Calculated properties

DFT-r2SCAN gives wurtzite CdSe (-0.5% biaxial strain in the (10-10) plane) (remark: without LO-TO splitting) a highest phonon wavenumber at q = 0 (without LO–TO splitting) of 186 cm-1.

BEEF-vdW predicts that NbTiPtSe6 in P3m1 has an E_form of -0.73 eV/atom.

r2SCAN+D3(BJ)-ATM+SOC predicts that Ti3HfAl2C2 in P3m1 has a DOS near E_F (about ±0.2 eV) of 0.318 states/eV per atom.

DFT-HSE06 gives BaGd2O3 in C2/m a volume of 16.3 Å³/atom.

WC predicts that Pt2CoNiCu2Al4 in Cm has a computed band gap of 0.00 eV.

DFT-HSE06 gives In2Ga2AlAs5 in I-4m2 (-1.6% biaxial strain in the (001) plane) a computed min. direct gap of 1.126 eV, an energy relative to the unstrained structure of 4.293 meV per atom and a mean biaxial stress (tension positive) of -1.750 GPa.

DFT (LDA) gives Sc2AgSn in Fm-3m an E_form of -0.56 eV/atom.

HSE12+SOC gives Ca2IrGaN in P4/mmm (remark: without LO-TO splitting) a highest phonon wavenumber at q = 0 (without LO–TO splitting) of 803 cm-1.

DFT-r2SCAN predicts that TaRu2Cu in I-4m2 has a density ρ of 13.18 g/cm^3, a mean NN distance of 2.652 Å, a length of lattice vector a of 3.750 Å, a c-axis lattice parameter of 8.004 Å and an avg. NN distance at the Cu site (12 neighbors) of 2.712 Å.

PET-OMat-S (machine-learned potential) predicts that BaCa2Zn2 in Cmmm has a volume of 33.6 Å³/atom.

TASK gives K6B2Sb2AsP in P1 a m_h* (harmonic average over directions) of 1.415 m_e.

r2SCAN+D3(BJ) gives Cs3PS3 in R3m a computed min. direct gap of 2.861 eV.

TASK predicts that Na2MgSiS4 in I-42m has a computed band gap of 5.04 eV.

MACE-MPA-0 (machine-learned potential) predicts that ordered Ta0.5Nb0.5Mo4 in Cmmm (+2% biaxial strain in the (001) plane) has a wavenumber of the lowest-lying optical phonon at the Brillouin zone centre (negative if imaginary) of 100.3 cm-1.

DFT-PBEsol predicts that TlAlCl2F4 in C2/m has a total (electronic + ionic) dielectric constant of 9.4.

DFT (LDA) predicts that HfTiO in P3m1 has a DOS near E_F (about ±0.2 eV) of 0.322 states/eV per atom and an average Fermi velocity of 4.450 10⁵ m/s.